Simulation summary

Within rev-vdW-DF2, the band of the scissor of NH2 bonded to Si (4 modes per cell) at the reacting site before the step N-H* + SiMe3(NMe2) → N-SiMe2(NMe2)* + CH4 on β-Si3N4(0001) with 6.0 NH2 and 6.0 NH per nm² (1.5 nm² cell) (remark: such values missed their lab check in r2SCAN+rVV10) is found to have a harmonic wavenumber (intensity-weighted mean) of 1480 cm-1. The reaction O-H* + Hf(MeCp)2Me(OMe) → O-Hf(MeCp)2Me* + MeOH (Hf(MeCp)2Me(OMe) = methoxo(methyl)bis(methylcyclopentadienyl)hafnium) on methyl-terminated amorphous SiO2 with residual OH (2.8 Si-CH3 and 1.4 OH per nm²), a model of SiOCH (1.45 nm² cell) was studied in r2SCAN+rVV10 (remark: one patch of a glass that a learned potential made; the slab may have a lower form), where its Bader charge of the reacting H atom at the transition state equals 0.64 e and its Bader charge of the reacting Hf atom at the transition state equals 2.27 e. Within scalar-relativistic LDA, a single gas-phase pair of neutral Ti and Kr atoms (lowest electronic state found, relative to the separate atoms) (remark: not checked against measurements) is found to have an interaction energy (2 Å apart) of 1.964 eV, an interaction energy (2.2 Å apart) of 0.654 eV, an interaction energy (2.4 Å apart) of 0.081 eV, an interaction energy (2.6 Å apart) of -0.122 eV, an interaction energy (2.8 Å apart) of -0.174 eV and an interaction energy (3 Å apart) of -0.170 eV. Within HSE06 ΔSCF on r2SCAN+rVV10 geometries, a Cl atom (bonded to Si of the surface) of reacted TaCl5 (split into Cl4Ta (on Si) and Cl (on Si)) on clean Si(100)-p(2×2) with buckled dimers (coverage 0.85 per nm²) (remark: its lab check passed, but had no case like this; other products may be lower) is found to have a core-level Cl 2p3/2 binding energy (from the vacuum level of the adsorbate-free surface, calibrated to one measured line) of 203.94 eV.